FeB4/SiGe (001) stack by DFT-r2SCAN => interface energy E_int 1.63 J/m²
ZrB2/GaN (10-10) stack by DFT-r2SCAN => interface energy E_int 1.62 J/m²
Nb3Te on 4H-SiC(0001) by DFT-r2SCAN => interface energy E_int 1.66 J/m²
Ca5Si3/Si (001) stack, with interfacial Sn by DFT-r2SCAN => interface energy E_int 0.17 J/m²
Ti5Ge3 on α-Ga2O3(11-20) by DFT-r2SCAN => interface energy E_int -3.12 J/m²
TiSi/Si (001) stack, with interfacial O by DFT-r2SCAN => interface energy E_int 0.76 J/m²
Lu3Si5/Si (001) stack, with interfacial Zn by DFT-r2SCAN => interface energy E_int 0.72 J/m²
ErAs/GaN (0001) stack by DFT-r2SCAN => interface energy E_int 1.55 J/m²